Simulation summary

Within ωB97M-V//r²SCAN+rVV10, the reaction N-H* + HfCp(NMe2)3 → N-Hf(C5H5)(NMe2)2* + HNMe2 (HfCp(NMe2)3 = (cyclopentadienyl)tris(dimethylamido)hafnium) on amorphous Si$_3$N$_4$ surface with 4.3 F atoms and 4.3 NH groups per nm² (A = 1.16 nm² per cell) (remark: r2SCAN+rVV10 missed its lab check on barriers; crowded by its periodic images; its edge-sharing tetrahedra may be unusually reactive; one patch of a glass that a learned potential made; other bonds change too; the slab has a lower form) is found to have an apparent barrier (transition state vs. separated reactants) of -0.57 eV. Within r²SCAN+rVV10, the reaction Ru(EtCp)2 → C14H17Ru* + H* (by C-H scission, on the surface's metal atoms; Ru(EtCp)2 = bis(ethylcyclopentadienyl)ruthenium) at a full inhibitor layer of thiophene (bound by thiophene → C4H3S* + ½ H2; 3.9 per nm²), less one molecule per cell, on TiN (100), bare (A = 1.78 nm² per cell) (remark: not checked against measurements; from a constrained structure, not a true saddle) is found to have an apparent barrier (transition state vs. separated reactants) of 0.15 eV, an activation barrier from the adsorbed state of 1.35 eV and a ΔE‡ shift of the TS level by the inhibitor (inhibited − uninhibited, best site on each) of -0.17 eV. Within r²SCAN+rVV10, the reaction Hf(MeCp)2Me(OMe) → C14H19HfO* + H* (by C-H scission; Hf(MeCp)2Me(OMe) = methoxo(methyl)bis(methylcyclopentadienyl)hafnium) at a full inhibitor layer of ethanol (bound by EtOH → C2H5O* + ½ H2; 5.7 per nm²) on Ru (0001), bare (A = 1.57 nm² per cell) (remark: not checked against measurements; an unconfirmed saddle) is found to have an apparent barrier (transition state vs. separated reactants) of 0.97 eV, an activation barrier from the adsorbed state of 1.56 eV and a ΔE‡ shift of the TS level by the inhibitor (inhibited − uninhibited, best site on each) of 3.29 eV. The reaction Mo(NtBu)2(NMe2)2 → Mo(NtBu)(NMe2)2* + NtBu* (Mo(NtBu)2(NMe2)2 = bis(tert-butylimido)bis(dimethylamido)molybdenum) at a full inhibitor layer of butylphosphonic acid (bound by BuPO3H2 → PC4H10O3* + ½ H2; 5.4 per nm²) on bare W(110) (1.48 nm² cell) was studied in rev-vdW-DF2//r²SCAN+rVV10 (remark: not checked against measurements; a structure isn't fully relaxed; a surface atom is drawn up, over an unknown barrier; its electronic state is in doubt; the inhibitors move aside, over an unknown barrier; the top may be a constrained point on the way into the layer), where its apparent barrier (transition state vs. separated reactants) equals 10.71 eV and its ΔE‡ shift of the TS level by the inhibitor (inhibited − uninhibited, best site on each) equals 15.16 eV. The reaction AlMe3 → C3H8Al* + H* (by C-H scission; AlMe3 = trimethylaluminium) on Mo (110), bare (A = 1.12 nm² per cell) was studied in rev-vdW-DF2//r²SCAN+rVV10 (remark: r2SCAN+rVV10 missed its lab check on barriers; a lower path may exist), where its apparent barrier (transition state vs. separated reactants) equals -1.36 eV. Within HSE06-D3(BJ)//r²SCAN+rVV10, the reaction O-H* + SiMe2(NMe2)2 → O-SiMe2(NMe2)* + HNMe2 (SiMe2(NMe2)2 = bis(dimethylamino)dimethylsilane) on hydroxylated m-ZrO$_2$($\bar{1}$11) with 4.5 × 10¹⁴ bridging OH/cm² (A = 1.33 nm² per cell) (remark: r2SCAN+rVV10 missed its lab check on barriers) is found to have an apparent barrier (transition state vs. separated reactants) of -0.69 eV. The reaction H2 → H* + H* (with one H going to the surface's N) on bare tetragonal W2N(001), of the β-Mo2N type (1.46 nm² cell) was studied in r²SCAN+rVV10 (remark: this method missed its lab check on barriers; the slab has a lower form), where its apparent barrier (transition state vs. separated reactants) equals 0.46 eV. Within HSE06-D3(BJ)//r²SCAN+rVV10, the reaction O-H* + MoCl5 → O-MoCl4* + HCl at a full inhibitor layer of bis(dimethylamino)dimethylsilane (bound by SiMe2(NMe2)2 + 2 H* → SiC4H13N* + C2H7N; 2.0 per nm²), less one molecule per cell, on amorphous WO$_3$ with an OH density of 4.1 nm⁻², as a model of native W oxide (A = 1.46 nm² per cell) (remark: not checked against measurements; a structure isn't fully relaxed; from a constrained structure, not a true saddle; one patch of a glass that a learned potential made) is found to have an apparent barrier (transition state vs. separated reactants) of -1.83 eV, an activation barrier from the adsorbed state of 0.03 eV and a ΔE‡ shift of the TS level by the inhibitor (inhibited − uninhibited, best site on each) of -1.58 eV. The reaction B-C + H2 → B-H + H-C of one molecule with one B-C bond in amorphous SiBCN with 8 at.% H (Si$_{28}$B$_{24}$N$_{54}$C$_8$H$_{10}$ model) (for one 1.72 Å bond picked to give a low-energy transition state, where C bonded to 4 B (at 87°, 109° and 119° to the bond) is displaced from B bonded to 1 N and 2 C) was studied in PBE0-D3(BJ) on r²SCAN+rVV10 geometries (remark: barely checked against measurements; the glass is a bond-switching model; other bonds change too; this glass's gap and easiest reactions may be those of defects; probably about 0.2 eV too low, to judge by coupled cluster on molecules), where its TS energy (relative to the isolated molecule and bare glass) equals 0.30 eV and its activation energy E$_a$ from the lowest-energy pre-reaction state at the bond equals 0.47 eV. The reaction O-H* + MoCl5 → O-MoCl4* + HCl at a full inhibitor layer of butyl(dimethylamino)dimethylsilane (bound by SiMe2(nBu)(NMe2) + H* → SiC6H15* + C2H7N; 2.1 per nm²) on amorphous SiO$_2$ surface bearing 4.1 OH groups per nm² (A = 1.45 nm² per cell) was studied in optB88-vdW//r²SCAN+rVV10 (remark: not checked against measurements; from a constrained structure, not a true saddle; one patch of a glass that a learned potential made; the slab has a lower form), where its apparent barrier (transition state vs. separated reactants) equals 0.40 eV, its activation barrier from the adsorbed state equals 1.27 eV and its ΔE‡ shift of the TS level by the inhibitor (inhibited − uninhibited, best site on each) equals 1.02 eV. The reaction Si-N + HF → Si-F + H-N of one molecule with one Si-N bond in a-SiCN:H (39 at.% H, Si$_{36}$N$_{22}$C$_{28}$H$_{54}$) (one site selected as typical, initial bond length 1.73 Å, attacked Si linked to 1 H and 3 N, leaving-group N to 3 Si at 100° and 131° to the bond being broken) was studied in PBE0-D3(BJ) on r²SCAN+rVV10 geometries (remark: barely checked against measurements; the glass is a bond-switching model; probably about 0.2 eV too low, to judge by coupled cluster on molecules; the attacked bond doesn't fully break; a higher saddle may lie on the way), where its TS energy (relative to the isolated molecule and bare glass) equals 0.89 eV and its activation energy E$_a$ from the lowest-energy pre-reaction state at the bond equals 1.40 eV. The reaction Si-O + NH3 → Si-NH2 + H-O of one molecule with one Si-O bond in organosilicate glass (SiCOH) with CH2 as a quarter of its bridges (modelled as Si32C16O48H32) (at one 1.62 Å bond picked for a low product, with the attacked Si bonded to 4 O, and the leaving O to 2 Si at an angle of 131° to the bond) was studied in r²SCAN+rVV10 (remark: barely checked against measurements; the glass is a bond-switching model; probably about 0.2 eV too low, to judge by coupled cluster on molecules), where its TS energy (relative to the isolated molecule and bare glass) equals 2.42 eV and its activation energy E$_a$ from the lowest-energy pre-reaction state at the bond equals 2.90 eV. The reaction O-H* + Hf(NMe2)4 → O-Hf(NMe2)3* + HNMe2 (Hf(NMe2)4 = tetrakis(dimethylamido)hafnium) at a full inhibitor layer of (dimethylamino)trimethylsilane (bound by SiMe3(NMe2) + H* → SiC3H9* + C2H7N; 2.7 per nm²), less one molecule per cell, on amorphous Al$_2$O$_3$ surface bearing 7.2 OH groups per nm² (A = 1.11 nm² per cell) was studied in ωB97M-V//r²SCAN+rVV10 (remark: not checked against measurements; one patch of a glass that a learned potential made; the slab has a lower form), where its apparent barrier (transition state vs. separated reactants) equals -0.91 eV, its activation barrier from the adsorbed state equals 0.27 eV, its ΔE, separated reactants → adsorbed products equals -1.73 eV and its reaction energy from the separated reactants to the separated products equals -1.56 eV. Within optB88-vdW//r²SCAN+rVV10, the reaction O-H* + Hf(NMe2)4 → O-Hf(NMe2)3* + HNMe2 (Hf(NMe2)4 = tetrakis(dimethylamido)hafnium) at a full inhibitor layer of bis(dimethylamino)dimethylsilane (bound by SiMe2(NMe2)2 + H* → SiC4H12N* + C2H7N; 1.7 per nm²), less one molecule per cell, on amorphous HfO2 with 6.7 OH per nm² (1.19 nm² cell) (remark: not checked against measurements; one patch of a glass that a learned potential made; other bonds change too) is found to have an apparent barrier (transition state vs. separated reactants) of -1.77 eV, a ΔE‡ shift of the TS level by the inhibitor (inhibited − uninhibited, best site on each) of 0.25 eV, a ΔE, separated reactants → adsorbed products of -2.17 eV and a reaction energy from the separated reactants to the separated products of -2.05 eV. The reaction CoCp2 → Co(C5H5)* + C5H5* (CoCp2 = bis(cyclopentadienyl)cobalt) at a full inhibitor layer of (dimethylamino)trimethylsilane (bound by SiMe3(NMe2) → SiC5H14N* + ½ H2; 2.0 per nm²), less one molecule per cell, on Co (0001), bare (A = 1.47 nm² per cell) was studied in optB88-vdW//r²SCAN+rVV10 (remark: not checked against measurements; from a constrained structure, not a true saddle; the inhibitors move aside, over an unknown barrier), where its apparent barrier (transition state vs. separated reactants) equals -0.01 eV, its activation barrier from the adsorbed state equals 1.35 eV and its ΔE‡ shift of the TS level by the inhibitor (inhibited − uninhibited, best site on each) equals 0.82 eV. The reaction Si-O + HF → Si-F + H-O of one molecule with one Si-O bond in organosilicate glass (SiCOH) with CH3/Si = 1 (Si$_{22}$C$_{22}$O$_{33}$H$_{66}$ model) (attack at the Si of one SiO2C2 unit, 1.64 Å bond picked for low saddle-point energy, leaving O shared by 2 Si with a bridging angle of 137°) was studied in rev-vdW-DF2 on r²SCAN+rVV10 geometries (remark: barely checked against measurements; the glass is a bond-switching model; probably about 0.2 eV too low, to judge by coupled cluster on molecules; the highest of 2 saddles), where its TS energy (relative to the isolated molecule and bare glass) equals 0.56 eV and its activation energy E$_a$ from the lowest-energy pre-reaction state at the bond equals 1.02 eV.